Computed values

We ran r2SCAN on CoTi (Pm-3m) and found that its mean atomic volume is 13.3 Å³/atom.